Formula  Symmetry  Case  Functional  Result  measured
KCoNpS3  P21/m  237Np Mössbauer spectrum  r²SCAN  δ_IS (Np, rel. to NpAl₂) 5 mm/s  -
Ba₈SrCa₂  C2/m  -  r²SCAN  shortest Ca–Ca bond length 3.86 Å; minimum barium–calcium bond distance d_min 4.15 Å; minimum barium–strontium bond distance d_min 4.31 Å  -
RbClF2  P63/mmc  -  r²SCAN  minimum chlorine–fluorine bond distance d_min 1.87 Å; minimum rubidium–fluorine bond distance d_min 2.83 Å  -
IrBiAs  P2₁/c  -  r²SCAN  formation energy from the elements -0.33 eV atom⁻¹  -
BaMn₂AsN₂  P1̄  -  r²SCAN  bulk modulus K 38 GPa  -
Sr3SbSe4  I4/mmm  -  r2SCAN+rVV10  average net Bader charge per Sr atom 1.51 e; average net Bader charge per Sb atom 0.56 e; average net Bader charge per Se atom -1.27 e  -
Cu₄AuZn₄  I4/mmm  -  r²SCAN  shear modulus of elasticity 38.7 GPa; Young modulus 106 GPa; Poisson's ratio σ 0.37; volumetric mass density 10 g/cm^3; hydrostatic bulk modulus 136 GPa; universal anisotropy index A^U 2.9  -
Hf₃TaNi₂  Fmm2  -  r²SCAN  average net Bader charge per Hf atom 1.00 e; average net Bader charge per Ta atom -0.17 e; average net Bader charge per Ni atom -1.41 e  -
Ni₇Ge₄  P6̄m2  -  r²SCAN  shear modulus of elasticity 54.8 GPa; Young modulus 149 GPa; Poisson's ratio σ 0.36; volumetric mass density 8.74 g/cm^3; hydrostatic bulk modulus 179 GPa; universal anisotropy index A^U 0.75  -
Hg₂TcCl₈  C2/m  -  r2SCAN+rVV10  energy above the hull (EAH) 29 meV/atom; cohesive energy 2.60 eV atom⁻¹; volumetric mass density 4.49 g/cm^3; E_form (SOC) -0.898 eV atom⁻¹  -
PrAuSn  P6₃/mmc  -  r²SCAN  EFG V_zz (Sn) -5.70 ×10²¹ V/m²; Sn-site field-gradient asymmetry parameter 0.00  -
ZnMnBr₄  R3̄m  -  r2SCAN+U+rVV10  net spin moment 0.00 μB/atom  -
YNb₂Mn₉  C2/m  -  r²SCAN  EFG V_zz (Y) 1.11 ×10²¹ V/m²; Y-site field-gradient asymmetry parameter 0.76; EFG V_zz (Nb) -2.09 ×10²¹ V/m²; Nb-site field-gradient asymmetry parameter 0.91; magnitude of the Nb quadrupole coupling constant 16.2 MHz; Nb NQR frequency ν_NQR (highest line) 2.50 MHz  -
C₁₂H₁₉BiCl₂N₂  P1̄  -  r2SCAN+rVV10 shifted to the HSE06 gap  real part of the refractive index for E ∥ a at 589 nm 1.75; refractive index at 589 nm for light polarized at 38° to b 1.83; index of refraction at 589 nm for light polarized 21° from the c-axis 1.88  -
Ag₃TaSe₂S₂  Cmm2  -  r2SCAN+rVV10  electron DOS effective mass 0.68 m₀; 300 K effective density of conduction-band states N_C 1.4e+19 cm^-3; energy difference between the first and second conduction bands 0.39 eV; effective mass of holes 0.85 m₀; m_h* (DOS) 1.1 m₀; effective density of states for holes at T = 300 K 2.8e+19 cm^-3  -
RbCdSnBr6  P-31c  -  r2SCAN+rVV10  minimum cadmium–bromine bond distance d_min 2.78 Å; minimum tin–bromine bond distance d_min 2.78 Å; minimum rubidium–bromine bond distance d_min 3.36 Å  -
Cs₅AuP₂  P6₃/mmc  -  r2SCAN+rVV10  average net Bader charge per Cs atom 0.68 e; average net Bader charge per Au atom -0.65 e; average net Bader charge per P atom -1.36 e  -
BaTeF₆  P2₁/c  -  r2SCAN shifted to the HSE06 gap  n_∞ 1.61; high-frequency dielectric constant ε_∞ 2.60; refractive index n (λ = 589 nm) 1.63; Δn (long-wavelength limit) 0.051; Δn at 589 nm 0.054; Abbe's number 51  -
Rh₂AgB  R3m  -  r²SCAN  ω_p 6.08 eV; √⟨v_F²⟩ 6.22 ×10⁵ m/s; product of resistivity and mean free path 8.96 ×10⁻¹⁶ Ω m²; minimum plasma frequency 5.85 eV; ω_p,max 6.19 eV; best-axis ρλ 7.82 ×10⁻¹⁶ Ω m²  -
Sc2AlGe2  Immm  -  r²SCAN  average net Bader charge per Sc atom 1.48 e; average net Bader charge per Al atom 0.83 e; average net Bader charge per Ge atom -1.90 e  -
Rb₂NaVF₆  R3̄m  -  r2SCAN+U  shear modulus of elasticity 27.2 GPa; Young modulus 68.7 GPa; Poisson's ratio σ 0.26; volumetric mass density 3.96 g/cm^3; hydrostatic bulk modulus 47.9 GPa; universal anisotropy index A^U 0.01  Rb2NaVF6 (elpasolite, Fm-3m): density 3.92 g/cm³ (powder)
C₂₂H₄₀N₆NiO₂  P1̄  -  r2SCAN+rVV10  2p orbital population per N atom (occupied states) 3.8; mean energy of the filled nitrogen 2p states measured from the valence band edge -5.21 eV; 1s orbital population per H atom (occupied states) 0.7; mean energy of the filled hydrogen 1s states measured from the valence band edge -6.25 eV; 3d orbital population per Ni atom (occupied states) 8.3; mean energy of the filled nickel 3d states measured from the valence band edge -1.83 eV  -
C30H16CuN6O2  P-1  -  r2SCAN+rVV10  EFG V_zz (Cu) 3.61 ×10²¹ V/m²; Cu-site field-gradient asymmetry parameter 0.04; magnitude of the Cu quadrupole coupling constant 19.2 MHz; Cu NQR frequency ν_NQR (highest line) 9.61 MHz; EFG V_zz (O) 11.5 ×10²¹ V/m²; O-site field-gradient asymmetry parameter 0.36  -
RbAg₂F₄  C2/c  -  r²SCAN  ⟨V_Bader⟩(Rb) 24.8 Å^3; ⟨V_Bader⟩(Ag) 18.1 Å^3; ⟨V_Bader⟩(F) 14.9 Å^3  -